First-principles data

At the r2SCAN+U level, Cu2La2O6Sr (I4/mmm) shows a distance to the convex hull of 9 meV per atom and a volumetric mass density of 6.62 g/cc.
At the r2SCAN level, GaNb4Ni (P4/mcc) shows an ε″ (interband, 0.5 eV) of 80, an ε″ (interband, 0.75 eV) of 57, an ε″ (interband, 1 eV) of 51, an ε″ (interband, 1.25 eV) of 48, an ε″ (interband, 1.5 eV) of 35 and an ε″ (interband, 2 eV) of 28.
At the r2SCAN shifted to the HSE06 gap level, AgBiOSe (Pca2_1) shows a zero-frequency electronic refractive index of 3.15, an ε_inf of 9.91, an index of refraction at 589 nm of 3.78, a long-wavelength birefringence of 0.095, a birefringence Δn at 589 nm of 0.303 and a lowest photon energy with direct absorption coefficient α_dir ≥ 1 μm⁻¹ of 1.82 eV.
According to r2SCAN, In3Pd12Ti (P4/mmm) has a reflectivity (450 nm) of 59 %, a reflectivity (550 nm) of 67 %, a reflectivity (633 nm) of 69 % and a reflectivity (650 nm) of 69 %.
At the r2SCAN level, YPtSn2 (P4/nmm) shows an Y 4d orbital occupancy per atom of 2.0, a barycentre of the filled part of the Y 4d band referenced to the Fermi energy of -2.86 eV, a Pt 5d orbital occupancy per atom of 9.0, a barycentre of the filled part of the Pt 5d band referenced to the Fermi energy of -3.93 eV, a Sn 5s orbital occupancy per atom of 1.4 and a barycentre of the filled part of the Sn 5s band referenced to the Fermi energy of -7.82 eV.
At the r2SCAN level, La2NaO6Sb (R-3) shows an average Na Bader charge of 0.87 e, an average La Bader charge of 2.16 e, an average Sb Bader charge of 3.03 e and an average O Bader charge of -1.37 e.
At the r2SCAN level, Ni2RhGe (P4/mmm) shows an average volume per atom of 12.1 Å^3/atom.
According to r2SCAN+rVV10, Y8BTe4Se3 (R-3m) has an unscreened plasma frequency of 2.40 eV, an rms electron group velocity at E_F of 3.98 ×10⁵ m/s, a ρ_0λ product of 37.4 ×10⁻¹⁶ Ω m², a lowest plasma frequency ω_p of 1.90 eV, a maximum plasma frequency of 2.61 eV and a figure of merit ρλ along the optimal transport axis of 32.0 ×10⁻¹⁶ Ω m².